Ba4Hf3O10 (space group I4/mmm), Nb dopant on a Hf site, crystallographic site 2a located at 0, 0, 0 by r2SCAN with HSE06 band edges => crossing-point barrier for nonradiative multiphonon hole capture by the center in charge state 0 3.01 eV
AuBaLaS3 (space group Pnma), recoil-free γ-ray resonance absorption by gold-197 by r2SCAN+rVV10 => QS(Au) 5.05 mm/s, Au-site Vzz 47.4 ×10²¹ V/m², EFG asymmetry (Au) 0.15
CoAl(110)/Ta-terminated Ta2N(0001) by r2SCAN+rVV10 => contact angle (CA) 14 degrees
ordered Cd0.75Zn0.25O (space group Pmn21), interstitial Zn, under the most favorable growth conditions for the defect by r2SCAN with HSE06 band edges (remark: further charges may be stable) => formation energy ΔEf with the Fermi level at the center of the bandgap -0.90 eV
SnSiP3 (space group Pnma), holes by r2SCAN+SOC (remark: The undoped crystal's own electrons and holes change the coefficient by 10 μV/K or more up to 10²¹ per cm³ at 300 K, up to 10²¹ at 600 K and up to 10²¹ at 900 K, and the second set's often at heavier doping and lower temperature too. Those values, of which some even have their sign reversed, hang on the overlap, and on giving electrons and holes the same relaxation time. r2SCAN can close a real gap. HSE06 gives these bands no gap) => absolute Seebeck coefficient S(T = 900 K) at doping level N = 1e+18 cm⁻³ -3 uV/K, absolute Seebeck coefficient S(T = 900 K) at doping level N = 1e+19 cm⁻³ -3 uV/K
BaAlF5 (space group P21/c), Si on Al's site, site 4e at 0.42 0.61 0.65, in the growth that favours it most by r2SCAN with HSE06 band edges => formation energy ΔEf with the Fermi level at the center of the bandgap -0.59 eV
IrMoSe4 (space group P1) by r2SCAN+rVV10 => effective mass of holes at 5° to the bc-plane normal 1.3 mₑ, mh* (8° from c) 1.9 mₑ, effective hole mass along a direction 9 degrees from the crystallographic b axis 2.8 mₑ
AsSe3Te (space group P21/m), free carriers (electrons) by r2SCAN+SOC (remark: The undoped crystal's own electrons and holes change the coefficient by 10 μV/K or more up to 10²¹ per cm³ at 300 K, up to 10²¹ at 600 K and up to 10²¹ at 900 K, and the second set's often at heavier doping and lower temperature too. Those values, of which some even have their sign reversed, hang on the overlap, and on giving electrons and holes the same relaxation time. r2SCAN can close a real gap. HSE06 gives these bands no gap) => absolute Seebeck coefficient S(T = 600 K) at doping level N = 1e+18 cm⁻³ 2 uV/K, absolute Seebeck coefficient S(T = 600 K) at doping level N = 1e+19 cm⁻³ 2 uV/K, absolute Seebeck coefficient S(T = 600 K) at doping level N = 1e+20 cm⁻³ 2 uV/K
Cs3Ir2O6 (space group R-3) by r²SCAN => spin contribution to the total magnetic moment with SOC 0.84 μB per formula unit
Ta2Co3Rh3 (space group Pmmm) by r2SCAN+SOC => magnetocrystalline anisotropy constant 0.76 MJ/m³, magnetocrystalline anisotropy energy 0.17 meV per magnetic atom, μ₀H_a 5.1 T, magnetic hardness parameter 2.60, theoretical limit of the magnetic energy product (BH)_max 28 kJ/m³
B4IrRu4Y2 (space group Fmmm) by r²SCAN => Ir-site Vzz -22.9 ×10²¹ V/m², EFG asymmetry (Ir) 0.76, magnitude of CQ(Ir) 452 MHz, highest zero-field quadrupole resonance frequency of the Ir nuclei 247 MHz
La2Ti2O5Se2 (space group C2/m), electrons by HSE06+SOC => highest power factor normalised by the relaxation time at 600 K 16 ×10¹⁰ W/(m K² s)
Ga3Pt12Si (space group P4/mmm) by r²SCAN => Si-site Vzz -0.29 ×10²¹ V/m²
BaO11Ti5 (space group P21/c), interstitial O by r2SCAN with HSE06 band edges (remark: further charges may be stable) => number of unpaired electrons per defect of charge +2 2
Ba2ScO3F (space group I4mm), Ba on Sc's site, in the growth that favours it most by r2SCAN with HSE06 band edges (remark: further charges may be stable) => formation energy ΔEf with the Fermi level at the center of the bandgap 2.07 eV
Ca3Ti2O7 (space group Cmc21), interstitial Ti by r2SCAN with HSE06 band edges (remark: further charges may be stable) => (4+/3+) thermodynamic transition level below the conduction band edge 0.08 eV
InIr2Mg3 (space group Cmmm), recoil-free γ-ray resonance absorption by iridium-193 by r²SCAN => QS(Ir) 2.01 mm/s, Ir-site Vzz 12.7 ×10²¹ V/m², EFG asymmetry (Ir) 0.37
F3Sc (space group Pm-3m), O dopant on a F site, under the most favorable growth conditions for the defect by r2SCAN with HSE06 band edges => energy of formation for net charge +2 with the electron chemical potential at the VBM -1.05 eV, energy of formation for net charge +1 with the electron chemical potential at the VBM 0.07 eV
CaCr2LaO6 (space group Pmn21) by r2SCAN+U shifted to the HSE06 gap => optical absorption coefficient for vertical transitions at a wavelength of 589 nm 31 per μm
ordered Cd0.8Zn0.2O (space group R3m) by HSE06+SOC => intrinsic S at 600 K -768 uV/K, intrinsic S at 900 K -508 uV/K
Ba5O2P2 (space group Ima2), vacancy on the O sublattice, crystallographic site 4a located at 0, 0, 0.4 by r2SCAN+rVV10 with HSE06 band edges => (2+/+) thermodynamic transition level above the valence band edge 0.52 eV, (2+/+) thermodynamic transition level below the conduction band edge 1.34 eV, (+/0) thermodynamic transition level above the valence band edge 1.49 eV, (+/0) thermodynamic transition level below the conduction band edge 0.38 eV, (0/−) thermodynamic transition level below the conduction band edge 0.11 eV
sapphire (Al2O3), La dopant on an Al site neighboring a Cl dopant on an O site by PBE0 => (2+/+) thermodynamic transition level above the valence band edge 0.96 eV
NaTl3Mn2Cl8 (space group P-3m1) by r2SCAN+SOC => Mn orbital magnetic moment (spin quantization axis along [0.50 1 −0.95]) 0.005 μ_B, Mn orbital magnetic moment (spin quantization axis along a) 0.006 μ_B
CoPdPt2 (space group R-3m) by r²SCAN => Pt-site Vzz 4.56 ×10²¹ V/m², EFG asymmetry (Pt) 0.00
film of Ge4As2Te7(0001) on NdPO4(001) by r2SCAN+rVV10 => interface dipole potential -0.34 eV
FeGa2Sc6 (space group P-62m) by r²SCAN => Curie temperature TC 488 K
AuMg3Rh2Y3 (space group P-62m) by r²SCAN => Au-site Vzz 13.5 ×10²¹ V/m², EFG asymmetry (Au) 0.00, magnitude of CQ(Au) 178 MHz, highest zero-field quadrupole resonance frequency of the Au nuclei 89.1 MHz
AlCa2InSe5 (space group Cmc21) by r2SCAN+rVV10 => Ca RMS displacement per axis at 298 K 0.128 Å, In RMS displacement per axis at 298 K 0.111 Å, Al RMS displacement per axis at 298 K 0.103 Å, Se RMS displacement per axis at 298 K 0.108 Å
CdGaSbS (space group R3m) by r2SCAN+rVV10 => Cd RMS displacement per axis at 0 K 0.046 Å, Ga RMS displacement per axis at 0 K 0.045 Å, Sb RMS displacement per axis at 0 K 0.040 Å, S RMS displacement per axis at 0 K 0.053 Å
Au3MnPd4 (space group I4/mmm) by r2SCAN+SOC => magnetocrystalline anisotropy energy -0.17 meV per magnetic atom
Au2PdPtSn6 (space group P21/c), recoil-free γ-ray resonance absorption by gold-197 by r²SCAN => QS(Au) 1.59 mm/s, Au-site Vzz 14.6 ×10²¹ V/m², EFG asymmetry (Au) 0.40
Al2Ge2O7 (space group C2/c), interstitial O by r2SCAN with HSE06 band edges => (2+/+) thermodynamic transition level above the valence band edge 0.65 eV, (2+/+) thermodynamic transition level below the conduction band edge 4.97 eV